Calculated properties

r2SCAN+rVV10 predicts that Mn2Ge in P63/mmc (+0.5% biaxial strain in the (0001) plane) has a V/N of 14 Å3/atom. DFT-r2SCAN predicts that PdV2N in R3m, no. 160 has a V/N of 11 Å3/atom. DFT-PBEsol gives HfNiGe in Pnma a V/N of 15 Å3/atom. DFT (LDA) gives AgBaO2 in P4/mmm, no. 123 a V/N of 16 Å3/atom. DFT-HSE06 predicts that NiCo3Si8 in Pm-3m, no. 221 (under biaxial strain of +1.5% in the (110) plane) has a V/N of 13 Å3/atom. BLYP gives Zn3CdMg2Te6 in P3m1, no. 156 a V/N of 34 Å3/atom. DFT-PBEsol predicts that Zn2MgSbS4 in I-42m, no. 121 has a V/N of 23 Å3/atom. DFT-HSE06 predicts that Sn2Al3CoSc3 in P-62m, no. 189 has a V/N of 19 Å3/atom. DFT-PBEsol gives W3C2 in R-3c, no. 167 a V/N of 12 Å3/atom. DFT-PBEsol gives AlInSc2N4 in Pm, no. 6 (under biaxial strain of +0.5% in the (010) plane) a V/N of 13 Å3/atom. DFT-PBEsol gives Sn2Si3C4Ge in P3m1, no. 156 (+0.5% [11-20] uniaxial strain) a V/N of 14 Å3/atom. r2SCAN-L gives In2Sc3YN6 in P3m1, no. 156 a V/N of 12 Å3/atom.